First-principles data

[CCSD(T)//PBE0-D3(BJ)] the gas-phase reaction Ge(SiH3)Cl3 → Ge(SiH3)Cl2 + Cl: ΔH_diss(298 K) of the bond = 376.7 kJ mol⁻¹
[PBE0-D3(BJ)] gas-phase reaction ZnBr2 → ZnBr + Br: ΔH_diss(298 K) of the bond = 366.6 kJ mol⁻¹, reaction entropy at 298 K and 1 bar = 136 J/(mol K)